Simulation summary

[r²SCAN] Cr3Al2CuS8 (space group R3m, No. 160), at a temperature of 300 K: median free path (heat carriers) = 200 nm, median speed (heat carriers) = 3.6 km/s, median lifetime (heat carriers) = 55 ps
[r²SCAN] HfSrGeO5 (space group C2/c, No. 15), at a temperature of 300 K: median free path (heat carriers) = 6.3 nm, median speed (heat carriers) = 2.3 km/s, median lifetime (heat carriers) = 2.8 ps